First-principles data

At the HSE06 on r²SCAN geometries level, an H atom (neighbours Ga at 1.63 Å (which has 3 O), Zn at 1.76 Å (3 O); nearest O at 2.65 and 2.70 Å) at an O vacancy holding one H (charge -1; as H on metal; the missing O was bonded to 1 In, 1 Ga and 1 Zn; nearest metals Zn at 1.6 Å, Ga at 2.1 Å, In at 2.7 Å, In at 3.6 Å and In at 3.7 Å) in low-density amorphous InGaZnO4 (5.24 g/cm³) (remark: such values missed their lab check, which had only other elements; a learned potential made the glass; metals trap two of the electrons, and in HSE06 such forms are almost never as stable as charge +1; includes a lasting rearrangement of the glass) shows a quadrupolar coupling C_Q(²H) of 0.098 MHz and an EFG asymmetry parameter η of 0.03.